PBEsol run on α-cristobalite SiO₂(101) surface with 4.9 single silanol groups per nm², band of the O-H stretch of weakly hydrogen-bonded OH bonded to Si (the lower in wavenumber of 2 such; one mode per cell) at the reacting site before the step O-H* + Hf(NEtMe)4 → O-Hf(NEtMe)3* + HNEtMe, 1.6 nm² cell (remark: not checked against measurements; rough, from few k-points) finished: I_IR per cell (in-plane, x + y) = 540 km/mol
r2SCAN ΔSCF on r2SCAN+rVV10 geometries run on pristine Co(0001), C atom (bonded to 3 H and N; one of 2 alike) of intact adsorbed HNMe2, coverage 1.19 per nm² (remark: not checked against measurements) finished: core-level C 1s binding-energy shift (relative to C bonded to 3 H and N in gaseous HNMe2, after adding the adsorbate-free surface's work function) = -0.72 eV, initial-state part of the C 1s shift (relative to C bonded to 3 H and N in gaseous HNMe2, after adding the adsorbate-free surface's work function) = 1.69 eV, final-state (screening) part of the C 1s shift (relative to C bonded to 3 H and N in gaseous HNMe2, after adding the adsorbate-free surface's work function) = -2.41 eV
optB88-vdW//rev-vdW-DF2 run on the reaction cyclo[CCHCHCHCHCH]* → cyclo[CCCHCHCHCH]* + H* on Ir(100) (remark: the same calculation in rev-vdW-DF2 missed its lab check) finished: forward barrier E_a,fwd, referenced to the adsorbed reactant = 0.37 eV
PBEsol on HSE06 geometries run on zinc-blende InP in F-43m, Sn on In's site next to a vacancy of P, charge +1, spin 1/2, about Cs symmetry, nucleus: In with 3 P at 2.55 to 2.58 Å, with the most spin, mean of 2 alike (remark: this charge is never the stable one; the isotropic part lacks core polarization) finished: indium-115 isotropic HFC constant = 725 MHz, axial hyperfine parameter b for indium-115 (with A∥ = a + 2b) = 40.9 MHz
HSE06 at r2SCAN's lattice run on zinc-blende Si₀.₅Ge₀.₅, B substituting for Si neighboring Sb substituting for Si, an ordered alloy, charge 0, Cs symmetry, local vibrational mode: the 2nd highest of 3 finished: harmonic vibrational frequency (64-site supercell, single k-point) = 577 1/cm
RPBE ΔSCF on r2SCAN+rVV10 geometries run on pristine Pt(111), Si atom (in SiH; bonded to H, and to 3 Pt of the surface; one of 2 alike) of reacted Si2H6 (split into 2 × SiH (on Pt) and 4 × H (on Pt)), coverage 0.94 per nm² (remark: its lab check passed, but had no case like this; other products may be lower) finished: Si 2p3/2 core-level binding energy relative to E_F (calibrated against one experimental peak) = 99.72 eV
r2SCAN run on antiferrodistortive TiSrO₃, Cr substituting for Ti, net spin 2 μB at charge 0 and 3 μB at charge -1 (remark: the carrier changes its orbital on the way; depends on the cell's size; may include a distortion of the host itself; such barriers missed their lab check, and real ones can be far lower) finished: classical electron capture barrier at charge 0 from the configuration coordinate diagram = 0.05 eV, E_b (Marcus), electron capture, q = 0 = 0.06 eV, Marcus hole-capture barrier, q = -1 = 0.00 eV
harmonic transition-state theory on optB88-vdW//rev-vdW-DF2 run on reaction Rh(CH2CHCHCH2)(Cp)* → Rh(cyclo[CCHCHCHCH])(CH2CHCHCH2)* + H* on Rh(211) precovered with 7.3 CO per nm², 1.78 nm² cell (remark: the same calculation in rev-vdW-DF2 missed its lab check on clean surfaces' barriers; may be too fast, as any rise to the separated fragments isn't counted) finished: log10 k_f(200 °C) in s⁻¹ = 0.1, log10 k_f(300 °C) in s⁻¹ = 2.3, log10 k_f(400 °C) in s⁻¹ = 3.9, decadic logarithm of the reactive sticking coefficient at 300 °C in the absence of blocking by the layer = 0.0
HISS run on Ga on Hf's site near the interface of amorphous HfO2 on amorphous In3GaZn2O8, 1.2 Å into the amorphous HfO2 from interface 2, at a site bonded to 6 O (remark: one site in one model; a metastable level in HSE06; the same calculation in HSE06 missed its lab check) finished: ε(0/-1) − E_VBM, a-In₃GaZn₂O₈ = 1.74 eV
BEEF-vdW on rev-vdW-DF2 geometries run on rutile TiO₂, clean (110) surface, ordered monolayer of C6H6O (R-OH → RO* + H*, R = phenyl, H* on a surface anion), 2.61 molecules per nm², 1 per cell (remark: not checked against measurements; sensitive to the slab's thickness) finished: energy of reaction per attached molecule starting from the unfunctionalised substrate and the gas (negative if downhill) = -1.02 eV
optB86b-vdW on r2SCAN geometries run on MoP in P-6m2, Ni on P's site (remark: not checked against measurements) finished: Ni impurity formation energy, referenced to bulk Ni and bulk P = 2.46 eV
LAK ΔSCF on r2SCAN geometries run on a-GaZnO (Ga:Zn = 1:2), Ga atom (neighbours O at 1.83, 1.84 and 1.87 Å; H at 1.62 Å; nearest metal Zn at 2.78 Å; 1.62 Å from the defect) at an O vacancy with one H 2.1 Å away (charge +1; as H on metal; the missing O was bonded to 3 Ga; the metals nearest to the vacant site are Ga at 1.9 Å, Ga at 2.2 Å, Ga at 2.4 Å, Zn at 2.6 Å and Zn at 2.7 Å) (remark: not checked against measurements; a learned potential made the glass; without the cell's charged background, about 0.2 eV higher per unit of positive charge) finished: gallium 2p core-level binding energy minus its mean value in the film without defects = 0.18 eV
HISS + one-dimensional multiphonon theory with HSE06 coupling run on 2H-MoS₂ in #194, vacancy on the S sublattice, net spin 0 μB at charge 0 and 1 μB at charge -1 (remark: may be a broken-symmetry spin state; other routes probably dominate; such values missed their lab check badly, and real capture can be far faster) finished: σ_p(T = 300 K) for direct multiphonon capture of a hole at a defect of charge -1 = 1.8e-17 cm²
HSE06 run on β-Ga₂O₃ in #12, Li substituting for Ga neighboring N substituting for O, charge +1, spin 1, on the Ga site with 4 O at a mean 1.84 Å and the O site with 3 Ga at a mean 1.91 Å, about C1 symmetry, nucleus: Ga with 4 O at 1.80 to 1.99 Å, 2.74 Å from the atom with the most spin (remark: the isotropic part lacks core polarization) finished: ⁶⁹Ga isotropic hyperfine coupling = 61.0 MHz, Ga-69 dipolar hyperfine constant A_dip (A∥ = A_iso + 2A_dip) = 6.94 MHz
rev-vdW-DF2 run on amorphous Al₂O₃ surface with 7.2 fluorine atoms per square nanometer, band of the antisymmetric Al-F stretch of F bonded to two Al (one mode per cell), 1.1 nm² cell (remark: such values missed their lab check in r2SCAN+rVV10; one small patch, and a learned potential made the glass; less sure, as it couples to atoms that were held) finished: harmonic wavenumber = 556 1/cm
r2SCAN ΔSCF on HSE06 geometries run on monoclinic HfO₂(001) slab supported on non-crystalline SiO₂, Hf atom (bonded to 5 O at 1.97 to 2.29 Å; 1.9 Å from the defect's centre; 1.1 Å into the monoclinic HfO2 from the interface) at an O vacancy (charge +1; spin moment 1 μB; 0.7 Å into the monoclinic HfO2 from the interface) in a stack (remark: atoms' shifts narrowly missed their lab check; one small model of the interface; the mean of any spin-split line; the frozen core made Hf's shifts 21% too large in test molecules) finished: Hf 4f BE shift vs. the same atom without the defect = 0.25 eV
r2SCAN+rVV10 run on solid YF₃ in Pnma, etch reaction YF3(s) + 2 HCOOH(g) → YF(HCOO)2(g) + 2 HF(g) finished: overall reaction energy, normalised to the number of atoms removed = 4.21 eV
r2SCAN run on polar Pca2₁ phase of Hf₀.₅Zr₀.₅O₂ with 6.25 cat.% Sr and 6.25 cat.% W, stress-free, one quasi-random Hf14Zr14Sr2W2O64 cell, single domain, axis 1 the long one and 3 along the polarization as counted from fluorite (remark: not checked against measurements) finished: stiffness matrix element C44 = 80 GPa, stiffness matrix element C55 = 69 GPa, stiffness matrix element C66 = 107 GPa
RPBE-D3//r2SCAN+rVV10 run on ClF₃ + bare wurtzite ZnO(101̄0) system, coverage 0.75 per nm², reacted: split into F2Cl (on O and Zn) and F (on Zn), 1 Cl-F bond opened (remark: not checked against measurements; other products may be lower) finished: reactive adsorption energy from the gas (negative if exothermic) = -2.55 eV
optB86b-vdW run on AbA–BcB stacking of bilayer MoSSe with its S-Mo-Se sheets in S-to-S contact, under a vertical pressure of 8 GPa, sites lettered from the bottom, anions in capitals (remark: not checked against measurements) finished: VBM relative to the vacuum level above = -4.388 eV, E_C − E_vac,top = -4.028 eV
ωB97M-V/SMD//B3LYP-D4 run on aq. ClO⁻ oxidation of GeH(SiH₃)₂-SiH₃ (Ge-Si bond, cluster model for SiGe), 3 further explicit waters, etchant at 1 mol/L, multistep oxidation (remark: this method missed its lab check) finished: Gibbs energy change ΔG for forming the prereaction complex from the separated reactants at 25 °C = 36.8 kJ mol⁻¹, ΔG_TS1 relative to the sum of the isolated reactants (Si–O bond making, T = 25 °C) = 41.5 kJ mol⁻¹, Gibbs free energy of the intermediate (bond intact) relative to the separated reactants at 25 °C = 38.4 kJ mol⁻¹, Gibbs energy of the second transition state relative to the separated reactants (Ge-O forms, Ge-Si breaks and O-Cl breaks, 25 °C) = 51.5 kJ/mol, Gibbs free energy of the product complex relative to the separated reactants at 25 °C = -373.5 kJ mol⁻¹
harmonic transition-state theory on rev-vdW-DF2 run on BH₃* + F* → BH₂* + HF* on Mo(321) (10.8 F/nm² precoverage), 1.11 nm² cell (remark: this method missed its lab check on clean surfaces' barriers) finished: log₁₀(k_−1/s⁻¹), reverse step, per site with θ = 1 for each reacting adsorbate, T = 300 °C = 8.7
RPBE//rev-vdW-DF2 run on the reaction MoCl5* → MoCl4* + Cl* on Si-terminated tetragonal MoSi2(112) precovered with 6.5 CH3 per nm², 1.24 nm² cell (remark: the layer has a lower arrangement that the search missed; the surface itself rearranges; may include a further rebuilding of the surface; any barrier to entering the layer is left out) finished: transition-state energy referenced to the vapour-phase reactant = 0.57 eV
harmonic transition-state theory on r2SCAN+rVV10//rev-vdW-DF2 run on MoOCl₄* dissociation into MoOCl₃* and Cl* on Si-terminated Mo₃Si(110) with 14.8 preadsorbed O atoms per nm², 1.35 nm² cell (remark: the same calculation in rev-vdW-DF2 missed its lab check on clean surfaces' barriers; the layer has a lower arrangement that the search missed; the surface itself rearranges; the layer rearranges into a higher form than its reference, and a lower one may exist; any barrier to entering the layer is left out; may be too fast, as any rise to the separated fragments isn't counted) finished: decadic logarithm of the reactive sticking coefficient at 300 °C in the absence of blocking by the layer = -0.1